Computed values

clean GaAs(110) under −3.0% biaxial strain, neutral C atom on As's site, periodic surface cell, 1.27 nm²
functional: HSE06-D3(BJ)//r2SCAN+rVV10
remark: r2SCAN+rVV10 missed its lab check; its electronic state is in doubt
ΔE_seg from layer 6 to the surface layer, negative when the atom prefers the surface layer: 0.26 eV
segregation energy from the sixth atomic layer to the second atomic layer, negative if favourable: -0.10 eV
subsurface segregation energy from layer 6 to layer 3, negative if favored: 0.17 eV
E_seg, 6th → 4th layer (negative if favorable): -0.04 eV